## Ge2Si (C2/m)
r²SCAN results
calculated minimum vertical band gap: 1.329 eV

## ordered Sr₀.₅Ca₀.₅Hf₀.₅Zr₀.₅O₃ (F4̄3m, #216), at 12 GPa
r2SCAN+rVV10 results
electron effective mass: 0.49 m_0

## fcc La (Fm-3m)
GGA-PBEsol results
bulk modulus K: 26 GPa
experiment: bulk modulus 24.8 GPa (fcc)

## ordered W₀.₅Mo₀.₅O₃ (Pmm2, #25), [001] axis strained uniaxially by +0.75%
SevenNet-l3i5 (machine-learned potential) results
volume per atom: 14.7 Å3/atom

## Pb₄MgS₄Se (Cm, #8)
GGA-PBEsol results
volume per atom: 24.6 Å3/atom

## cesium silver oxide (Cs₃AgO) (P6₃/mmc, #194), biaxially strained by -3% in the (101̄0) plane
GGA-PBEsol results
volume per atom: 36.7 Å3/atom

## B-type scandia (C2/m, #12), [001] axis strained uniaxially by +3%
MACE-MPA-0 (machine-learned potential) results
strain energy E_s: 8.290 meV per atom
uniaxial tensile stress (negative in compression): 7.503 GPa

## tungsten titanium silicide (WTi₃Si₄) (Pmm2, #25), -4.5% strain along [001], no Poisson relaxation
GGA-PBE results
⟨d_NN⟩: 2.611 Å
minimum distance from Ti to its nearest neighbors: 2.607 Å
distance from Ti to its farthest first-shell neighbor: 2.992 Å

## rhombohedral cesium germanium trichloride (R3m, #160), biaxially strained by -0.75% in the (0001) plane
WC results
strain energy E_s: 0.570 meV per atom
mean in-plane stress (negative in compression): -0.251 GPa

## rock-salt yttrium nitride, [110] axis strained uniaxially by +0.8%
PET-OMat-S+D3(BJ) (machine-learned potential) results
remark: without LO-TO splitting
highest phonon wavenumber at q = 0 (without LO–TO splitting): 199 cm^-1

## In3PAsSb (Imm2)
r²SCAN results
remark: doubtful: it includes the strain energy of another functional's geometry
E_f: -0.30 eV per atom

## ordered Mg₀.₂₅Hg₀.₅Zn₀.₂₅S (P3m1, #156)
PBE+D3 results
electron effective mass: 0.10 m_0

## lanthanum lead hafnium oxide (La₂PbHfO₆) (R3̄, #148)
r²SCAN results
volume per atom: 16.2 Å3/atom

## Fe-Pt-Pd-Ni compound Fe₂PtPdNi₂ (P2/m, #10), +2.25% shear, axes [001] and [010]
EAM (force field) results
strain energy E_s: 0.833 meV per atom
shear stress: 0.961 GPa

## 10H-zinc sulphide (P6₃mc, #186), biaxially strained by +1% in the (101̄0) plane
GGA-PBE results
strain energy E_s: 1.602 meV per atom
mean in-plane stress (negative in compression): 1.271 GPa

## TiMoSe2Te2 (P-6m2), -0.8% biaxial strain in the (0001) plane
PBE+D3(BJ) results
DOS near E_F (about ±0.2 eV): 0.571 states/eV per atom
strain energy E_s: 1.569 meV per atom
mean in-plane stress (negative in compression): -0.968 GPa